DFT results

* CuSc15O16(SeO3)8 (P1): r2SCAN meta-GGA bulk modulus B 93 GPa
* Cd7TlP16 (P1): r²SCANh atomic volume 23.6 Å3/atom